Simulation summary

* CrNbO₅ [P-1, #2]: r2SCAN+U+rVV10 (remark: the magnetic order is undecided) total magnetic moment per atom 0.1 μB per atom
* NiAl3Ge3 [Pmm2]: DFT-r2SCAN formation energy from the elements -0.2 eV/atom
* MgZnScAlS₅ [Pm, #6]: DFT-HSE06 theoretical band gap E_g 2.6 eV
* Al₂SiO₅ [C2/c, #15], (10-1) facet: DFT-r2SCAN IP 7.3 eV
* Al₄Ge₃ [C222₁, #20]: DFT-r2SCAN total magnetic moment per atom 0.0 μB per atom
* YCrSiO₅ [C2/c, #15]: DFT-r2SCAN density 4.63 g/cm³, cohesive energy per atom 6.43 eV/atom
* Ni₈Pt [P-3m1, #164], double counting: fixed, bands: pbesol, kelvin: 600: PBEsol+DMFT at 600 K with a fixed double counting DMFT magnetic-ion character of the band-edge states (lesser of the two edge values, 0 if there is no gap or a broad band defines it) 0.00 %
* Al2HfS5 [I41/amd]: r2SCAN+rVV10 cell volume per atom 20 Å³ per atom
* PtGaSi2 [R-3m]: DFT-r2SCAN formation energy from the elements -0.4 eV/atom
* Ag₃GaSiO₅ [P3, #143]: DFT-r2SCAN total magnetic moment per atom 0.0 μB per atom
* CoNiPd₄Si₃ [Amm2, #38]: DFT-r2SCAN density 8.68 g/cm³, formation energy ΔE_cp relative to the most competing phases 91 meV atom⁻¹, cohesive energy per atom 4.94 eV/atom, density of states at the Fermi level 0.41 per eV per atom
* ZnGaAlAs₂Se [P3m1, #156], light: 638, lifetime: 1, gap: HSE06, bands: semilocal: HSE06, with r2SCAN's spin-orbit correction theoretical bandgap of the PV cell absorber 1.74 eV
* VSbO₄Se [P2₁, #4]: r2SCAN+U+rVV10 density 5.38 g/cm³, formation energy ΔE_cp relative to the most competing phases 73 meV atom⁻¹
* AlSn₂Se₅F [P2/m, #10]: r2SCAN+rVV10 density 5.22 g/cm³, formation energy ΔE_cp relative to the most competing phases 36 meV atom⁻¹, cohesive energy per atom 3.81 eV/atom, density of states at the Fermi level 0.06 per eV per atom
* Ra₂RhO₅ [Pnma, #62]: DFT-r2SCAN largest atom-resolved magnetic moment 1.13 μ_B, saturation magnetization 0.00 T, energy of the lowest non-ferromagnetic order relative to the ferromagnetic state -24 meV per magnetic atom
* MnPdAl [P4/mmm, #123]: DFT-r2SCAN cell volume per atom 15 Å³ per atom
* Ba₂Sr₄Pb₂NF [Cmmm, #65]: r2SCAN+rVV10 formation energy from the elements -1.3 eV/atom
* VSn₂ [Fddd, #70]: DFT-PBEsol density 8.13 g/cm³, formation energy ΔE_cp relative to the most competing phases -57 meV atom⁻¹, density of states at the Fermi level 0.71 per eV per atom
* LaCoSi [P4/nmm, #129]: DFT-r2SCAN density 6.18 g/cm³, formation energy ΔE_cp relative to the most competing phases -69 meV atom⁻¹, cohesive energy per atom 5.08 eV/atom, density of states at the Fermi level 0.30 per eV per atom
* Ca3CoO4 [Pmmm]: DFT-r2SCAN total magnetic moment per atom 0.0 μB per atom
* LiSrCuGeSe₄ [I-4, #82], (100) facet: r2SCAN+rVV10 surface formation energy 0.5 J/m²
* Hf12Zr3CrC16 [Im-3m]: DFT-r2SCAN density 11.10 g/cm³, formation energy ΔE_cp relative to the most competing phases 42 meV atom⁻¹, cohesive energy per atom 7.80 eV/atom, density of states at the Fermi level 0.20 per eV per atom
* CdCr₂Te₂ [P-4m2, #115]: DFT-r2SCAN formation energy from the elements -0.1 eV/atom
* Na₂HgSn [Cmcm, #63]: r2SCAN with spin-orbit coupling E_inv (r2SCAN, negative for inverted bands) -0.47 eV
* RuSiO₅ [C2/m, #12]: r2SCAN+U total magnetic moment per atom 0.0 μB per atom
* GeBO₂ [C2, #5], compare: mixture: RPBE against the same mixture relaxed again ΔE_RPBE vs. competing-phase mixture 33 meV atom⁻¹
* MgInO₂ [Pnnm, #58]: DFT-r2SCAN cell volume per atom 15 Å³ per atom
* MnCo₂P [Fm-3m, #225], (110) facet: DFT-r2SCAN surface formation energy 1.7 J/m²
* Rb₇Li₅Cd₃Mn₂Fe₂Se₁₄ [F222, #22]: r2SCAN+rVV10 modulus of elasticity in shear 17 GPa, modulus of elasticity 42 GPa
* SmPtGeBr₇ [C2/m, #12]: r2SCAN+rVV10 cell volume per atom 29 Å³ per atom
* MgZnAlNbO₆ [R3, #146]: DFT-PBEsol cell volume per atom 10 Å³ per atom
* Fe₄Co₃Ni [P4/mmm, #123], (111) facet: DFT-r2SCAN surface formation energy 2.7 J/m²